Compound; Space group; Functional; Remark; Cell volume per atom [Å^3/atom]
MoMnFeZn; F-43m; DFT (r2SCAN); doubtful; 13.8
Ti8Co6PdPt; P2/m; EAM (force field); -; 14.8